With r²SCAN+rVV10, we obtain for C24H22N4O8S2 (space group P-1, No. 2) an E_hull of 230 meV per atom, a cohesive energy per atom of 5.01 eV per atom and a D_calc of 1.62 g cm⁻³.
With r²SCAN+rVV10, we obtain for CsAgPdBr6 (space group P312) an electron effective mass of 5.00 mₑ.